DFT results

Within r2SCAN+rVV10, Si(OEt)4 adsorbed on TiN(111), with a full layer of O in the places of the next N (coverage 0.68 × 10¹⁴ cm⁻², molecular state) (remark: not checked against measurements; an idealized termination; a bond of the surface opens) is found to have an E_slab+ads − E_slab − E_ads,free of -1.78 eV. Within RPBE-D3//r2SCAN+rVV10, HCOOH adsorbed on 4H-SiC(0001), with one OH on each top Si atom (coverage 1.02 per nm², intact) (remark: not checked against measurements; an idealized termination) is found to have an E_slab+ads − E_slab − E_ads,free of -0.47 eV. Within r2SCAN+rVV10, atomic H adsorbed on dried amorphous SiO2, with strained, exposed Si and 1.4 free OH per nm² (coverage 0.69 per nm²) (remark: this method missed its lab check; one small patch, and a learned potential made the glass; the surface is metastable, as it has a lower form; a bond of the surface opens) is found to have an E_slab+ads − E_slab − E_ads,free of -1.53 eV and an energy of adsorption from half an isolated H2 molecule of 0.81 eV. CH3I adsorbed on Al-terminated Al3Ti(110) was studied in RPBE//rev-vdW-DF2 (remark: the same calculation in rev-vdW-DF2 missed its lab check), where its chemisorption or physisorption energy (negative if bound) equals -0.01 eV and its E_form (ref. CH4(g), HI(g), H2(g)) equals 0.72 eV. adsorbed SiCl2F2 on Ni/Si-terminated NiSi(111) was studied in rev-vdW-DF2 (remark: this method missed its lab check), where its chemisorption or physisorption energy (negative if bound) equals -0.34 eV and its energy of formation from HF(g), SiH4(g), HCl(g) and H2(g) equals -4.47 eV. Within vdW-DF2, tricarbonyl(1,3-cyclohexadiene)ruthenium adsorbed on Ru(0001), with a full layer of H in fcc hollows (coverage 0.99 per nm², intact) (remark: not checked against measurements) is found to have an E_slab+ads − E_slab − E_ads,free of -0.53 eV. Within r2SCAN+rVV10, atomic H adsorbed on hydroxylated α-Al2O3(0001), with 5.1 terminal OH and 5.1 bridging OH per nm² (coverage 0.73 per nm²) (remark: not checked against measurements) is found to have an E_slab+ads − E_slab − E_ads,free of -0.24 eV and an energy of adsorption from half an isolated H2 molecule of 2.10 eV. Within ωB97M-V//r2SCAN+rVV10, GaMe3 adsorbed on hydroxylated bixbyite In2O3(111), with 3.4 bridging OH per nm² (coverage 0.56 per nm², intact) (remark: not checked against measurements; at best metastable, as a reacted form is lower in r2SCAN+rVV10) is found to have an E_slab+ads − E_slab − E_ads,free of -1.54 eV. Si-terminated IrSi(011) slab (axes b < a < c) carrying adsorbed SiF2I2 was studied in optB88-vdW//rev-vdW-DF2 (remark: the same calculation in rev-vdW-DF2 missed its lab check), where its chemisorption or physisorption energy (negative if bound) equals -0.73 eV and its energy of formation from HF(g), SiH4(g), HI(g) and H2(g) equals -4.62 eV. EtOH adsorbed on fluorinated anatase TiO2(101), with 5.2 terminal F and 5.2 bridging F per nm² (coverage 0.86 × 10¹⁴ cm⁻², molecular state) was studied in RPBE-D3//r2SCAN+rVV10 (remark: not checked against measurements), where its E_slab+ads − E_slab − E_ads,free equals -0.42 eV. Within rev-vdW-DF2, cyclo[CH2CH2CH2CHCH] adsorbed on Co(0001) (remark: this method missed its lab check) is found to have a chemisorption or physisorption energy (negative if bound) of -1.16 eV and an E_f (vs. CH4(g), H2(g)) of 3.64 eV. benzotriazole adsorbed on bare monoclinic WO3(001) (coverage 0.92 per nm², intact) was studied in rev-vdW-DF2//r2SCAN+rVV10, where its E_slab+ads − E_slab − E_ads,free equals -1.33 eV.